{"compound": "hexagonal WMoS2Te2", "space_group": "P-6m2, No. 187", "method": "PBE+D3(BJ)", "lowest optical phonon at the zone centre (negative if imaginary) [cm⁻¹]": 35.23}
{"compound": "monoclinic LiCuO2", "space_group": "C2/m, No. 12", "system": "at 5 GPa", "method": "optB88-vdW", "lowest optical phonon at the zone centre (negative if imaginary) [cm⁻¹]": 208.3}
{"compound": "monoclinic CdPb2Te3", "space_group": "C2, No. 5", "method": "rev-vdW-DF2", "lowest optical phonon at the zone centre (negative if imaginary) [cm⁻¹]": 35.90}
{"compound": "cubic La3InSi", "space_group": "Pm-3m, No. 221", "method": "PET-OMat-S (machine-learned potential)", "lowest optical phonon at the zone centre (negative if imaginary) [cm⁻¹]": 19.08}
{"compound": "trigonal Te", "space_group": "P3221", "system": "+1.6% uniaxial strain along [11-20]", "method": "PET-OMAD-S+D3(BJ) (machine-learned potential)", "remark": "doubtful", "lowest optical phonon at the zone centre (negative if imaginary) [cm⁻¹]": 47.83}
{"compound": "hexagonal ordered Sn0.5Ge0.5", "space_group": "P6_3mc, No. 186", "system": "+1.2% uniaxial strain along [0001]", "method": "LDA", "lowest optical phonon at the zone centre (negative if imaginary) [cm⁻¹]": 42.50}
{"compound": "tetragonal CuPbP2", "space_group": "I-42d, No. 122", "method": "PET-OMat-S (machine-learned potential)", "lowest optical phonon at the zone centre (negative if imaginary) [cm⁻¹]": 62.56}
{"compound": "cubic ordered Cd0.75Zn0.25Te", "space_group": "P-43m, No. 215", "method": "PBEsol", "lowest optical phonon at the zone centre (negative if imaginary) [cm⁻¹]": 34.94}
{"compound": "cubic ordered Mg0.75Zn0.25S", "space_group": "Pm-3m, No. 221", "system": "-2.25% biaxial strain in the (001) plane, other dimensions held", "method": "PET-OMAD-S+D3(BJ) (machine-learned potential)", "lowest optical phonon at the zone centre (negative if imaginary) [cm⁻¹]": 63.75}
{"compound": "tetragonal ordered Ga0.4Al0.6P", "space_group": "I-4m2, No. 119", "system": "at 4.5 GPa", "method": "PBE", "lowest optical phonon at the zone centre (negative if imaginary) [cm⁻¹]": 79.81, "mean electronic relative permittivity": 8.897, "long-wavelength refractive index (mean over directions)": 2.983}
{"compound": "Mn2SSe", "space_group": "R-3m", "system": "+3% biaxial strain in the (0001) plane", "method": "PBEsol", "lowest optical phonon at the zone centre (negative if imaginary) [cm⁻¹]": 87.55}
{"compound": "monoclinic Ga8P3As3Sb2", "space_group": "Pm, No. 6", "method": "PET-MAD-S 1.6 (machine-learned potential)", "lowest optical phonon at the zone centre (negative if imaginary) [cm⁻¹]": 48.94}
{"compound": "RuVSi4", "space_group": "P4/mmm", "method": "PBEsol", "lowest optical phonon at the zone centre (negative if imaginary) [cm⁻¹]": 188.7}
{"compound": "cubic C", "space_group": "Fd-3m, No. 227", "system": "+1.2% biaxial strain in the (001) plane", "method": "PBE", "lowest optical phonon at the zone centre (negative if imaginary) [cm⁻¹]": 1278}
{"compound": "orthorhombic ordered Ge0.25Si0.75O2", "space_group": "Immm, No. 71", "system": "at 2 GPa", "method": "PBEsol", "lowest optical phonon at the zone centre (negative if imaginary) [cm⁻¹]": 195.9}
{"compound": "trigonal ordered AlSe0.25S0.75", "space_group": "P3m1, No. 156", "method": "PET-OMAD-S+D3(BJ) (machine-learned potential)", "lowest optical phonon at the zone centre (negative if imaginary) [cm⁻¹]": -47.03}
{"compound": "rhombohedral ordered GaP0.2As0.8", "space_group": "R3m, No. 160", "method": "PET-OMat-S (machine-learned potential)", "lowest optical phonon at the zone centre (negative if imaginary) [cm⁻¹]": 43.31}
{"compound": "rhombohedral Ta5W2C7", "space_group": "R-3m, No. 166", "method": "PBE", "lowest optical phonon at the zone centre (negative if imaginary) [cm⁻¹]": 43.09}
{"compound": "hexagonal La2O3", "space_group": "P-3m1, No. 164", "method": "WC", "lowest optical phonon at the zone centre (negative if imaginary) [cm⁻¹]": 110.2}
{"compound": "rhombohedral ScAlO3", "space_group": "R3c, No. 161", "system": "-1.5% biaxial strain in the (0001) plane", "method": "rigid-ion Morse (force field)", "lowest optical phonon at the zone centre (negative if imaginary) [cm⁻¹]": 223.1}
{"compound": "NiFePBr", "system": "isolated sheet", "method": "PET-OMat-S (machine-learned potential)", "lowest optical phonon at the zone centre (negative if imaginary) [cm⁻¹]": 85.36}
{"compound": "t-ZrO2", "system": "+2.4% biaxial strain in the (001) plane", "method": "rigid-ion Morse (force field)", "remark": "doubtful", "lowest optical phonon at the zone centre (negative if imaginary) [cm⁻¹]": 378.5}
{"compound": "B2 RuAl", "system": "-2.4% biaxial strain in the (001) plane", "method": "PBEsol", "lowest optical phonon at the zone centre (negative if imaginary) [cm⁻¹]": 333.6}
{"compound": "rhombohedral ordered Sc0.5Al0.5N", "space_group": "R-3m, No. 166", "system": "+1% uniaxial strain along [11-20]", "method": "PET-OMat-S (machine-learned potential)", "lowest optical phonon at the zone centre (negative if imaginary) [cm⁻¹]": 200.6}